Compound & Case & Theory & Remark & Thermodynamically stable charge state with E$_{F}$ at the 4H-SiC valence band maximum [e] & Most stable charge state when E$_{F}$ lies at the CBM of 4H-SiC [e] \\
\hline
Si dangling bond (backed by three C) with P in place of the Si near the interface of nitrided SiO2 on the polar faces of 4H-SiC & 0.7 Å into 4H-SiC from interface 1, Si face (0001) of 4H-SiC against nitrided SiO$_{2}$ & r²SCAN & one site in one model; shallow levels aren't counted & 1 & 0.00 \\